Compound  Symmetry  Functional  E_form [eV atom⁻¹]
MgZn5S2Te4  Cm  r2SCAN  -0.77
ordered BaZn2Al0.5Ga0.5Ge  Amm2  PET-MAD-S 1.6 (machine-learned potential)  -0.40